DFT results

We ran r²SCAN+rVV10 on Rb₂PrCl₅ [Pnma] (evaluated at temperature T = 300 K) and found that its median phonon MFP for thermal transport is 11 nm, its median group velocity of heat-carrying phonons is 1.6 km/s and its median relaxation time of heat-carrying phonons is 6.3 ps.